First-principles data

Sr2HfRuO6 [I4/m]; LDA; electronic density of states near the Fermi level (within about 0.4 eV): 0.338 states/eV per atom; spin polarization near the Fermi level: -43.96 %; maximum local spin moment: 1.026 μB